{"formula": "AlGa6InP8", "sg": "#1", "case": "neutral vacancy on the Ga sublattice (V_Ga) (site 2 of 6), 32-atom host supercell, chemical potentials taken from the elemental phases", "xc": "LAK", "remark": "doubtful: it includes the strain energy of another functional's geometry", "formation enthalpy [eV]": 3.20}
{"formula": "TiMnGaC", "sg": "P-6m2", "case": "neutral C vacancy, 32-atom cell", "xc": "DFT (r2SCAN)", "average outward displacement of the defect's nearest neighbors [Å]": 0.033, "maximum host-atom displacement [Å]": 0.059}